DFT results

Crystal; Space group; System; Method; Remark; Mean electron mass [m_e]
Ca2O3Zn; P-6m2; -; r2SCAN meta-GGA; -; 0.36
SbSBr (antimony sulfobromide); Pnma; -2% isotropic strain within the (010) plane; PBE+D3(BJ); -; 0.37
MgCdZn2S4; P3m1; -1.5% uniaxial strain along [11-20]; PBE+D3(BJ); -; 0.18
Ca4Cl5F3; P-43m; -; r2SCAN meta-GGA; -; 0.89
Ga2SeTe; P-6m2; -; r2SCAN+D3(BJ); -; 0.11
BiLiO2; P4mm; -; PBE+D3(BJ); -; 0.50
GeHf3O8; Cmmm; pressurized to 9 GPa; GGA-PBEsol; -; 0.72
Cl8Hf3Na2; R3m; -; r2SCAN meta-GGA; doubtful; 1.32
cubic antiperovskite Ca3NP; -; -; GGA-PBEsol; -; 0.27
Li2BiSbO4; Pmma; -; mBJ; -; 0.32
Hf2KO6Y; Fm-3m; -; GGA-PBE; -; 0.54
AlInPSb; P-4m2; -; r2SCAN meta-GGA; -; 0.11
AsGa2P; P-4m2; in the Al2PAs lattice; GGA-PBEsol; -; 0.06
O4SiSn; I4_1md; -; TPSS; -; 0.29
InGaAlN3; Cm; +3% uniaxial strain along [100], other dimensions held; GGA-PBE; -; 0.14
O7Sc2Ti2; C2/m; +0.75% isotropic strain within the (010) plane; r2SCAN meta-GGA; -; 3.23